Crystal & Case & Functional & Remark & Estimated residual outward kinetic energy of HfCl(OH)$_{3}$ after escape, for a recoil energy of 25.11 eV [eV] \\
\hline
aminated monoclinic HfO2(001), with 3.8 bridging NH2 and 3.8 bridging OH per nm², then modified (added HCl: 1.9 per nm²) & recoil ejection of HfCl from the surface, outward-normal kick to the whole HfCl group incl. shared ligands, 6 Hf-O and 1 Cl-Hf bonds to the surface, Hf 3.18 Å below the highest atom, 1.06 nm² cell, 0 K & r2SCAN molecular dynamics & not checked against measurements; may be off, as the trajectory didn't conserve energy well & 0.55 \\